Simulation summary

crystal & space group & theory & electrons per atom (filled shells, Co 3d) & band centre from the Fermi level (filled shells, Co 3d) [eV] & electrons per atom (filled shells, Pd 4d) & band centre from the Fermi level (filled shells, Pd 4d) [eV] & electrons per atom (filled shells, Pt 5d) & band centre from the Fermi level (filled shells, Pt 5d) [eV] \\
\hline
Co5PdPt6 & Cmmm & DFT (r2SCAN) & 7.6 & -2.86 & 9.3 & -3.21 & 9.0 & -3.66 \\